DFT results

ZrO2:(Sc,Ta) in the polar Pca2₁ phase, on 12.5% and 12.5% of cation sites respectively, relaxed lattice parameters and positions (zero stress), one Zr24Sc4Ta4O64 SQS, no configurational averaging | hybrid DFT (HSE06) | mean strain-clamped static permittivity, electronic plus ionic 25.2 | εa at fixed strain (static, long axis) 21.3 | clamped static relative permittivity along b 27.3 | κ along the polar axis c (static, fixed strain) 26.9
gaseous Nb(O)H, name: hydridooxoniobium | ωB97M-V//ωB97X-D3(BJ) (remark: not checked against measurements; spin-contaminated) | vertical EA 0.96 eV
a-InGaZnO4 (cooling rate 3 K/ps), O atom (bonded to 2 In and 1 Zn; 3.19 Å from the defect) at interstitial H (charge +1; as a hydroxyl; nearest metals Ga at 2.3 Å, Ga at 2.7 Å, In at 2.8 Å, Zn at 2.9 Å and In at 3.0 Å) | HSE06 on r2SCAN geometries (remark: such values missed their lab check; a learned potential made the glass; includes a lasting rearrangement of the glass) | C_Q(¹⁷O) 5.24 MHz
trigonal LiNbO3, Mo_i defect | DD-RSH-CAM (remark: a lower state may be missing; an unsure finite-size correction; a charge may not be stable; the guest may have taken a host atom's site; this method missed its lab check on levels) | ZPL energy for electron capture by the +6 charge state 3.17 eV | reorganization energy for electron capture by the q = +6 defect 1.10 eV | mean phonon energy of the q → q − 1 electron-capture transition with q = +6 86 meV | lower limit on the Huang–Rhys factor for electron capture by a center of charge +6 12.8 | configuration-coordinate crossing-point barrier for electron capture by the +6 charge state 0.98 eV | photoluminescence peak energy for radiative recombination of a conduction-band electron with the defect in charge state +6 2.07 eV